At the r2SCAN meta-GGA level, Ca2MgAu7 (space group P-4m2) shows a DOS(EF) (with SOC) of 0.36 per eV per atom. At the r2SCAN meta-GGA level, Hf2CoRh (space group P4/mmm) shows a DOS(EF) (with SOC) of 0.60 per eV per atom and a cohesion energy calculated with SO coupling of 6.14 eV atom⁻¹. According to r2SCAN meta-GGA, V5Ru6Ir (space group Immm) has a DOS(EF) (with SOC) of 0.75 per eV per atom and a cohesion energy calculated with SO coupling of 5.80 eV atom⁻¹. According to r2SCAN meta-GGA, Ba6RuAu (space group R-3) has a DOS(EF) (with SOC) of 0.65 per eV per atom. According to r2SCAN meta-GGA, Zr3IrPd2 (space group Cmmm) has a DOS(EF) (with SOC) of 0.91 per eV per atom. According to r2SCAN meta-GGA, SrAm3V4O16 (space group P-4m2) has a DOS(EF) (with SOC) of 0.47 per eV per atom. According to r2SCAN meta-GGA, Hf2Cu3 (space group I4/mmm) has a DOS(EF) (with SOC) of 0.51 per eV per atom and a cohesion energy calculated with SO coupling of 4.87 eV atom⁻¹. According to r2SCAN meta-GGA, Pd7InSb2As2 (space group I4/mmm) has a DOS(EF) (with SOC) of 0.34 per eV per atom. At the r2SCAN meta-GGA level, PdPt3Ga4 (space group R3) shows a DOS(EF) (with SOC) of 0.21 per eV per atom. At the r2SCAN+rVV10 level, Fr2LiEuAt6 (space group Fm-3m) shows a DOS(EF) (with SOC) of 0.74 per eV per atom. According to r2SCAN meta-GGA, FeSn2 (iron distannide) (space group Fddd) has a DOS(EF) (with SOC) of 0.43 per eV per atom. According to r2SCAN meta-GGA, GdTl3 (space group Pm-3m) has a DOS(EF) (with SOC) of 0.60 per eV per atom. According to r2SCAN+rVV10, Pd2PTe2 (space group P63/mmc) has a DOS(EF) (with SOC) of 0.53 per eV per atom. According to r2SCAN meta-GGA, Ba2LaPt (space group P4/nmm) has a DOS(EF) (with SOC) of 0.56 per eV per atom. At the r2SCAN meta-GGA level, Ce2UOs3 (space group R-3m) shows a DOS(EF) (with SOC) of 1.14 per eV per atom. According to r2SCAN meta-GGA, La3PdAu2 (space group Cmmm) has a DOS(EF) (with SOC) of 0.79 per eV per atom.